When (0001)-oriented WZ AlN between two shorted SrIrO3(001) electrodes terminated by SrO planes (8 cation planes thick, cubic perovskite SrIrO3 strained to fit the film, abrupt single-domain model, planes counted from the interface that the polarization points away from) is calculated with r2SCAN+rVV10 (remark: not checked against measurements; an electrode reconstructed), the DOS at the Fermi level in cation layer 7 is 3.1e-05 per eV per cation and the DOS at the Fermi level in cation layer 8 is 0.00023 per eV per cation. When an ordered monolayer of the sulfonic acid C18H38O3S (R-SO3H → RSO3* + H*, R = octadecyl, H* on a surface anion) on bare α-Al2O3(0001) (5.11 molecules per nm², 1 per cell) is calculated with optB88-vdW on rev-vdW-DF2 geometries (remark: not checked against measurements), the ΔE_rxn per molecule (vs uncoated surface + gas, negative if favourable) is -4.55 eV. When an In atom (bonded to 6 O at 2.05 to 2.54 Å) in amorphous In2O3 (undefected host, quenched structure no. 3) is calculated with r²SCAN (remark: such values missed their lab check, which had only other elements; a learned potential made the glass), the ¹¹⁵In C_Q is 299 MHz and the electric-field-gradient (EFG) asymmetry η is 0.65. We ran PBEsol + Landauer transport on the Σ57 (558)[1-10] symmetric tilt grain boundary in bcc W (remark: the same calculation in r2SCAN missed its lab check) and found that its Sharvin-corrected specific resistance is 1.09 fΩ m², its average probability of electron reflection is 50.2 % and its area-normalized Landauer conductance is 0.4591 ×10¹⁵ S/m².